Simulation summary

Compound, Space group, System, Functional, Remark, Static dielectric constant κ
In3 Sb1 Te6 Y2, "Cm, #8", -, DFT (r2SCAN), doubtful, 28.1
Al2SnSe, I-42d, +3% biaxial strain in the (110) plane, r²SCAN+D3(BJ)-ATM, doubtful, 14.8
ordered Sc0.25Ga0.25Al0.5N, "Pmm2, #25", ε_biax = -1% in the (001) plane, DFT (PBEsol), -, 10.3
Be1 Se1 Te3 Zn3, "Cm, #8", -, DFT (PBEsol), doubtful, 10.5